Computed values

formula	symmetry	case	functional	remark	result
KHgCl3	Pm-3m	-	DFT-PBEsol	-	volume per atom 28.5 Å³/atom
hexagonal TiLa3Sb5	P63/mcm	ε_[11-20] = -3%, uniaxial	PET-OMAD-S (machine-learned potential)	-	E(ε) − E(0) 4.855 meV per atom; uniaxial stress σ (positive in tension) -2.090 GPa
Ge2Zn2SeTe3	P3m1	-	r²SCAN+rVV10	-	ΔH_f -0.14 eV per atom
cubic TaK2Br6	Fm-3m	-	SCAN	doubtful: it includes the strain energy of another functional's geometry	ΔH_f -1.53 eV per atom